Simulation summary

Within DFT (r2SCAN), tetragonal Ni5Ir4Ga4 intermetallic (I4/m) is found to have a Ga 4p orbital occupancy per atom of 2.4 and an occupied Ga 4p band centre relative to EF of -4.65 eV.
orthorhombic LiNH3I (Cmc2_1) was studied in r²SCAN+rVV10, where its N 2p orbital occupancy per atom equals 4.4, its centre of gravity of the occupied N 2p states with respect to the top of the valence band equals -4.50 eV, its H 1s orbital occupancy per atom equals 0.5, its centre of gravity of the occupied H 1s states with respect to the top of the valence band equals -6.07 eV, its I 5p orbital occupancy per atom equals 5.7 and its centre of gravity of the occupied I 5p states with respect to the top of the valence band equals -0.65 eV.
orthorhombic TiRh6In5 intermetallic (Cmmm) was studied in DFT (r2SCAN), where its Ti 3d orbital occupancy per atom equals 2.6, its occupied Ti 3d band centre relative to EF equals -2.77 eV, its Rh 4d orbital occupancy per atom equals 8.5, its occupied Rh 4d band centre relative to EF equals -2.66 eV, its In 5s orbital occupancy per atom equals 1.0 and its occupied In 5s band centre relative to EF equals -7.01 eV.
Within DFT (r2SCAN), Hf6CoGe2 (P-62m) is found to have a Ge 4p orbital occupancy per atom of 3.1 and an occupied Ge 4p band centre relative to EF of -2.94 eV.
tetragonal neptunium cobalt germanide NpCo2Ge2 (I4/mmm) was studied in DFT (r2SCAN), where its Np 6d orbital occupancy per atom equals 2.6, its occupied Np 6d band centre relative to EF equals -3.08 eV, its Np 5f orbital occupancy per atom equals 4.1, its occupied Np 5f band centre relative to EF equals -0.97 eV, its Co 3d orbital occupancy per atom equals 7.9 and its occupied Co 3d band centre relative to EF equals -2.04 eV.
Within DFT (r2SCAN), monoclinic Ti4Ir2In5 intermetallic (P2/m) is found to have an In 5p orbital occupancy per atom of 2.3 and an occupied In 5p band centre relative to EF of -3.33 eV.
Within DFT (r2SCAN), monoclinic cobalt zinc germanide Co6Zn5Ge (P2/m) is found to have a Ge 4p orbital occupancy per atom of 3.6 and an occupied Ge 4p band centre relative to EF of -4.77 eV.
triclinic Ho2CuS2O14Te2 (P-1) was studied in r²SCAN+U, where its Ho 5d orbital occupancy per atom equals 1.1, its centre of gravity of the occupied Ho 5d states with respect to the top of the valence band equals -3.64 eV, its Cu 3d orbital occupancy per atom equals 9.2, its centre of gravity of the occupied Cu 3d states with respect to the top of the valence band equals -2.90 eV, its Te 5s orbital occupancy per atom equals 1.4 and its centre of gravity of the occupied Te 5s states with respect to the top of the valence band equals -7.82 eV.
Within r²SCAN+rVV10, La3CoSb (Pm-3m) is found to have a La 5d orbital occupancy per atom of 2.3, an occupied La 5d band centre relative to EF of -2.23 eV, a La 4f orbital occupancy per atom of 0.2, an occupied La 4f band centre relative to EF of -1.75 eV, a Co 3d orbital occupancy per atom of 7.9 and an occupied Co 3d band centre relative to EF of -2.55 eV.
YRhIn5 (P4/mmm) was studied in DFT (r2SCAN), where its Y 4d orbital occupancy per atom equals 2.4, its occupied Y 4d band centre relative to EF equals -2.43 eV, its Rh 4d orbital occupancy per atom equals 8.5, its occupied Rh 4d band centre relative to EF equals -2.58 eV, its In 5s orbital occupancy per atom equals 1.1 and its occupied In 5s band centre relative to EF equals -5.96 eV.
orthorhombic calcium zirconate (Pnma) was studied in DFT (r2SCAN), where its Zr 4d orbital occupancy per atom equals 1.8, its centre of gravity of the occupied Zr 4d states with respect to the top of the valence band equals -2.56 eV, its O 2p orbital occupancy per atom equals 5.1 and its centre of gravity of the occupied O 2p states with respect to the top of the valence band equals -1.47 eV.
orthorhombic yttrium rhodium iridium silicide Y2RhIrSi4 (Amm2) was studied in DFT (r2SCAN), where its Y 4d orbital occupancy per atom equals 2.1, its occupied Y 4d band centre relative to EF equals -2.66 eV, its Rh 4d orbital occupancy per atom equals 8.4, its occupied Rh 4d band centre relative to EF equals -3.32 eV, its Ir 5d orbital occupancy per atom equals 8.2 and its occupied Ir 5d band centre relative to EF equals -3.55 eV.